Simulation summary

LDA predicts that MoSi2-type Ti2Pd (space group I4/mmm) (-2.25% uniaxial strain along [100], other dimensions held) has a density of states within about 0.2 eV of the Fermi energy of 0.629 states/eV per atom, an average vF of 4.080 10⁵ m/s, a ΔE vs. the undeformed cell of 6.602 meV per atom and an applied uniaxial stress (σ > 0 for tension) of -6.119 GPa.
PBEsol gives CMn2 (space group P-3m1) a density of states within about 0.2 eV of the Fermi energy of 1.020 states/eV per atom, an average vF of 2.322 10⁵ m/s, a DOS spin polarization near EF of 39.08 % and a max. atomic spin moment ms of 1.713 Bohr magnetons.
rev-vdW-DF2 predicts that TaS2 (space group R-3m) has a density of states within about 0.2 eV of the Fermi energy of 0.503 states/eV per atom and an average vF of 5.230 10⁵ m/s.
MS2 predicts that Al2GaAuLa (space group Imm2) has a density of states within about 0.2 eV of the Fermi energy of 0.250 states/eV per atom.
vdW-DF-cx gives GaPd2La2As (space group P-6m2) a density of states within about 0.2 eV of the Fermi energy of 0.785 states/eV per atom.
LDA predicts that HfZr2S2Se2Te2 (space group Cm) (-1.2% biaxial strain in the (001) plane) has a density of states within about 0.2 eV of the Fermi energy of 0.192 states/eV per atom.
rSCAN gives Cu3Ir2Pt (space group P-6m2) (on the lattice of PtNi2Cu3) a density of states within about 0.2 eV of the Fermi energy of 0.917 states/eV per atom.
optB88-vdW gives PdIn2 (space group I4/mcm) (-1.6% biaxial strain in the (100) plane) a density of states within about 0.2 eV of the Fermi energy of 0.388 states/eV per atom.
LAK predicts that ZnIrTiY (space group F-43m) has a density of states within about 0.2 eV of the Fermi energy of 0.577 states/eV per atom and an average vF of 2.933 10⁵ m/s.
revTPSS predicts that Ni6Zn2C (space group Fm-3m) has a density of states within about 0.2 eV of the Fermi energy of 0.204 states/eV per atom.
r2SCAN+D3(BJ) gives Zr2SSeTe2 (space group P3m1) (-1% uniaxial strain along [11-20]) a density of states within about 0.2 eV of the Fermi energy of 0.144 states/eV per atom, a ΔE vs. the undeformed cell of 0.771 meV per atom and an applied uniaxial stress (σ > 0 for tension) of -0.861 GPa.
PBEsol gives Si (space group Cmcm) a density of states within about 0.2 eV of the Fermi energy of 0.386 states/eV per atom and an average vF of 14.72 10⁵ m/s.